a parallel bilayer of boron phosphide midway between Ab Bc and Ab Ca stacking, sites lettered from the bottom, anions in capitals
functional: r2SCAN+rVV10
remark: not checked against measurements
energy relative to Ab Bc stacking: 8.21 meV per unit cell
vertical distance between the nearest atomic planes of adjacent layers: 3.804 Å

OH-terminated amorphous HfO2 (6.7 OH nm⁻²), Cl atom (in Cl5W; bonded to W; Cl-W 2.34 Å) of reacted WCl6 (split into Cl5W (on Hf and O) and Cl (on Hf)), coverage 0.84 per nm²
functional: HSE06 ΔSCF on r2SCAN+rVV10 geometries
remark: its lab check passed, but had no case like this; one small patch, and a learned potential made the glass; other products may be lower; less sure, as electrons probably drifted into a level that the hole pulls down
binding energy Eb of the chlorine 2p3/2 level with respect to the vacuum level of the surface without adsorbates (calibrated to one measured line): 203.46 eV

bare (-111) surface of monoclinic ZrO2, C atom (in C4H9O; bonded to 3 H and C; one of 3 alike) of reacted tBuOH (split into C4H9O (on Zr) and H (on O)), coverage 0.75 per nm²
functional: PBEsol ΔSCF on r2SCAN+rVV10 geometries
remark: not checked against measurements; other products may be lower
core-level C 1s binding-energy shift (relative to C bonded to 3 H and C in gaseous tBuOH): -0.84 eV

P absorbed interstitially just under the (100) surface of Ir, 1.7 P atoms/nm², most stable site 2.15 to 4.3 Å deep
functional: rev-vdW-DF2
remark: the real surface reconstructs, unlike this one; a host atom moved far off its site
maximum host-atom displacement: 1.39 Å
deformation energy E_def of the host lattice: 3.60 eV

α-tin monoxide, pair made of F replacing O and H at an interstitial site, charge +2, C1 symmetry
functional: HSE06 at r2SCAN's lattice
bond length r(H–O) at the defect centre (72-site cell, one-point Brillouin-zone sampling): 0.980 Å
shortest defect bond length d_F-Sn from a single-k-point calculation in the 72-site supercell: 2.254 Å

clean Ag(111), ordered monolayer of the thiol C11H22S (R-SH → RS* + ½ H2, R = undec-10-enyl)
functional: optB88-vdW on rev-vdW-DF2 geometries
remark: not checked against measurements; without the metal adatoms that real thiolates bind; a small difference, which magnifies errors
energy change per molecule added on taking the packing density from 3.97 to 4.63 per nm² (negative if energy is released): -2.1 eV
energy change per molecule added on taking the packing density from 4.63 to 5.56 per nm² (negative if energy is released): -1.2 eV

gaseous TiO(OH)2, name: dihydroxooxotitanium
functional: binary-encounter-Bethe (BEB) theory on G0W0 levels//ωB97X-D3(BJ)
remark: not checked against measurements
Maxwellian-averaged ionization rate coefficient at an electron temperature of 2 eV: 1.3e-16 m³/s
Maxwellian-averaged ionization rate coefficient at an electron temperature of 3 eV: 1.3e-15 m³/s
Maxwellian-averaged ionization rate coefficient at an electron temperature of 5 eV: 1e-14 m³/s
Maxwellian-averaged ionization rate coefficient at an electron temperature of 10 eV: 5.7e-14 m³/s

bare AlN(10-10), ordered monolayer of the carboxylic acid C7HF5O2 (R-COOH → RCOO* + H*, R = pentafluorophenyl, H* on a surface anion)
functional: optB88-vdW on rev-vdW-DF2 geometries
remark: not checked against measurements; a small difference, which magnifies errors
energy change per molecule added on taking the packing density from 2.59 to 3.24 per nm² (negative if energy is released): -5.9 eV
energy change per molecule added on taking the packing density from 3.24 to 4.32 per nm² (negative if energy is released): -3.3 eV

4H-silicon carbide (P63mc, #186), pair made of C on the Si site and F replacing C, 4H polytype, charge +2, spin 1/2, on the hexagonal site of Si and the quasi-cubic site of C, about Cs symmetry, nucleus: C with 3 C at 1.56 to 1.57 Å, part of the defect and with the most spin
functional: HSE
¹³C hyperfine A-tensor eigenvalue closest to zero: 43.4 MHz
¹³C hyperfine tensor eigenvalue with the second-largest absolute value: 43.5 MHz
largest-magnitude principal value of the ¹³C hyperfine tensor: 218 MHz
core spin-polarisation contribution to the ¹³C Fermi contact term: -70.2 MHz

amorphous 2:1:2 indium-gallium-zinc oxide, Ga atom (neighbours O at 1.81, 1.83 and 1.91 Å; H at 1.52 Å; nearest metal In at 3.01 Å; 1.52 Å from the defect) at an O vacancy with one H 3.5 Å away (charge -1; as H on metal; the missing O was bonded to 1 In, 1 Ga and 1 Zn; the metals nearest to the vacant site are Zn at 1.7 Å, In at 1.9 Å, In at 2.4 Å, Zn at 3.3 Å and In at 3.4 Å)
functional: r²SCAN
remark: such values missed their lab check; a learned potential made the glass; it may ionize in a larger cell; metals trap two of the electrons, and in HSE06 such forms are almost never as stable as charge +1; the sign means little, as η is near 1
C_Q(⁷¹Ga): 25.0 MHz
electric field gradient asymmetry parameter: 0.96

clean Cu2O(111), Cl atom (bonded to Si, and to Cu of the surface) of intact adsorbed SiMe3Cl, coverage 0.81 per nm²
functional: r2SCAN ΔSCF on r2SCAN+rVV10 geometries
remark: its lab check passed, but had no case like this; another termination may be more stable; the surface is metastable, as it has a lower form; includes a rearrangement of the slab; at best metastable, as a reacted form is lower
binding energy Eb of the chlorine 2p3/2 level with respect to the vacuum level of the surface without adsorbates (calibrated to one measured line): 205.58 eV

bare Pt(111), ordered monolayer of the alkyne C14H26 (R-C≡CH → RCC* + ½ H2, R = dodecyl), 4.28 molecules per nm², 2 per cell
functional: rev-vdW-DF2
remark: this kind of calculation missed its lab check
monolayer thickness d between the uppermost atoms of the uncoated substrate and of the molecules, neglecting H: 13.7 Å